Calculated properties

Compound	Space group	Case	measured	Theory	Remark	Result
HgCd2O3(10-10)	R-3m, no. 166	3.9 Å film	-	DFT-PBEsol	-	surface energy 0.99 J/m2
BiIn2O5(110)	C2/c, no. 15	10.0 Å film	-	HSEsol+SOC	doubtful: the cells may differ in a second way, such as a distortion that only some of them made, so their differences needn't come from the stated change	electron affinity 5.22 eV
SnGa2CdO6(001)	C2/c, no. 15	11.1 Å film	-	DFT (LDA)	-	electron affinity 5.80 eV
Al2NiNb(110)	P4/mmm, no. 123	4.0 Å film	-	DFT-HSE06	doubtful: it includes the strain energy of another functional's geometry	surface energy 1.88 J/m2
Ag3Pt(100)	I4/mmm, no. 139	4.0 Å film	-	r2SCAN+SOC	-	surface energy 1.24 J/m2
LaSb5O12	R-3m, no. 166	Sc on the La site, 1 in 4	-	DFT-HSE06	-	calculated widest gap near the Fermi level 4.388 eV; calculated gap between filled and empty levels 4.388 eV
NbS2	P-6m2, no. 187	-	NbS2 (phase not stated): formation enthalpy -356 kJ/mol (298.15 K)	vdW-DF-C09	-	energy of formation -1.37 eV/atom
Hf2InCuO6	R3, no. 146	neutral In-on-Hf antisite defect (site 1 of 2), 40-atom cell	-	BEEF-vdW	-	largest spin moment on one atom 0.212 μB